First-principles data

* a-SiO2 on monolayer MoS2, S atom (bonded to 3 Mo at 2.37 to 2.38 Å; 2.8 Å from the defect's centre; 1.5 Å into the monolayer MoS2 from the interface) at an S vacancy with added 2 F (charge -1; spin moment 1 μB; 0.7 Å into the monolayer MoS2 from the interface) in a stack: HSE06 on HSE06+D3(BJ) geometries (remark: one small model of the interface; includes a wider rearrangement of the stack; atoms move off their sites) ground-state intrinsic atomic orbital charge q_IAO of S -0.12 e
* Al2SiO5/GaN(0001), added S atom (bonded to 3 Ga at 2.23 to 2.25 Å; 0.6 Å into the GaN from the interface at the N face (000-1) of GaN) at an N dangling bond (backed by three Ga) with S in place of the N (charge 0; 0.6 Å into the GaN from the interface at the N face (000-1) of GaN) in a stack: HSE06 (remark: one small model of the interface) ground-state intrinsic atomic orbital charge q_IAO of S -0.14 e